Formula, Symmetry, System, Method, Remark, Result
near-interface H interstitial at coherently strained Al0.5Ga0.5N on GaN(0001), -, "0.1 Å into the Al0.5Ga0.5N from interface 2, the N face, (000-1), of GaN against Al0.5Ga0.5N, bonded to 1 Ga + 1 N at charge +1, bonded to 2 Al + 1 Ga at charge -1", DFT-r2SCAN, one site in one model; one charge is only metastable; the same calculation in HSE06 missed its lab check, thermodynamic charge-state transition energy (+1/0) from the valence band top of GaN 2.93 eV
reaction MoCp(CO)2(NO)* → Mo(cyclo[CCHCHCHCH])(CO)2(NO)* + H* on Mo(110) precovered with 6.8 O per nm², -, 1.75 nm² cell, r²SCAN+rVV10//rev-vdW-DF2, "the same calculation in rev-vdW-DF2 missed its lab check on clean surfaces' barriers; an adsorbed state may be short-lived; the barrier may be too high, as the path starts above the reactants' lowest state", activation energy from the adsorbed reactant 1.93 eV
N on O's site near the interface of amorphous SiO2 on amorphous InGaZnO4, -, "5.5 Å into the amorphous SiO2 from interface 1, at a site bonded to 2 Si", DFT-r2SCAN, one site in one model; one charge is only metastable; the same calculation in HSE06 missed its lab check, "E(0/-1) − EV, with EV of amorphous InGaZnO4 1.96 eV"
amorphous oxide of Ga and Zn in the atomic ratio 5:1, -, "O atom (bonded to 3 Ga; 2.69 Å from the defect) at an O vacancy (charge +2; the missing O was bonded to 3 Ga; nearest metals Ga at 2.0 Å, Ga at 2.1 Å, Ga at 2.7 Å, Ga at 2.9 Å and Ga at 3.3 Å)", LAK on r²SCAN geometries, such values missed their lab check; a learned potential made the glass; includes a lasting rearrangement of the glass, NQCC C_Q for ¹⁷O 5.61 MHz
otherwise H-covered Ge(001)-2×1, -, "band of the rock of SiH3 bonded to Ge (4 modes per cell) at the reacting site after the step Si2H6(g) → SiH3* + SiH3* (at the two atoms of one dimer (bare Ge and bare Ge)), 2.6 nm² cell", r²SCAN+rVV10, not checked against measurements; the product may have lower forms, "infrared intensity I⊥ (per cell, field perpendicular to the surface plane) 0.6 km/mol"
monoclinic Ga2O3, -, "substitutional Be on the Ga site neighboring substitutional F on the O site (Be_Ga–F_O), in its lowest form at each charge", DD-r²SCAN, not checked against measurements, (+/0) level relative to the valence band maximum 1.18 eV; pressure derivative of the (+1/0) level position above the valence-band maximum -9 meV/GPa; pressure coefficient of the energy separation from the (+1/0) level up to the CBM 54 meV/GPa
one Cl atom on free-standing monolayer 1H-MoS2 with O in place of one S of the upper face, -, -, HSE06-D3(BJ) on r²SCAN+rVV10 geometries, "r2SCAN+rVV10 missed the one such barrier measured; bonds of the sheet break open; new bonds form within the sheet; partly strain, at r2SCAN+rVV10's lattice constant", "energy of the penetration transition state with respect to the isolated atom 6.00 eV; transition-state energy for passing through the sheet, relative to ½ Cl2 7.32 eV; penetration TS energy referenced to an adatom on the defect-free sheet 6.80 eV"
clean AlAs(001) with the β form of the centred (4×4) reconstruction, -, "reaction AsH3(g) → AsH2* + H* (dissociative adsorption) at the two atoms of one dimer (bare As and bare As), the dimer is the middle one of its block, 1.28 nm² cell", r²SCAN+rVV10, not checked against measurements, reactant adsorption energy (negative if bound) -0.27 eV
BN, F-43m, "Be on B's site next to a vacancy of N, charge -1, spin 1/2, about Cs symmetry", DFT-HSE06, -, integrated spin density summed over all B sites 0.81 electrons; integrated spin density summed over all Be sites 0.04 electrons; integrated spin density summed over all N sites 0.15 electrons
F_O in amorphous In-Ga-Zn-O (In:Ga:Zn = 2:1:1), -, -, DD-PBE0, a learned potential made the glass; not checked against measurements; a lower hop is often missed; one hop doesn't show how mobile it is, "std. dev. over sites of the minimum single-hop F migration energy, charge state +1 0.63 eV"
cubic Y2O3, Ia-3, "Ca on Y's site next to Si on Y's site, in its lowest form at each charge", DFT-HSE06, not checked against measurements, minimum principal component of the elastic dipole tensor for q = 0 (positive = expansive) -11.8 eV; median of the three elastic dipole tensor eigenvalues for the defect with charge 0 (positive when the crystal tends to expand) -8.7 eV; largest principal value of the elastic dipole tensor in charge state 0 (positive for lattice expansion) -6.2 eV
zinc-blende SiGe, F-43m, "Fe on Si's site, an ordered alloy, charge -2, spin 2, about Td symmetry, nucleus: Si with 4 Ge at 2.38 to 2.40 Å, 3.94 Å from the atom with the most spin, mean of 12 alike", PBEsol on HSE06 geometries, "a mean over unlike nuclei or directions; rough, as it's sensitive to the k-mesh; the isotropic part lacks core polarization", Fermi-contact hyperfine coupling a for silicon-29 -2.51 MHz; anisotropic part b of the silicon-29 hyperfine interaction (where A∥ = a + 2b) -0.69 MHz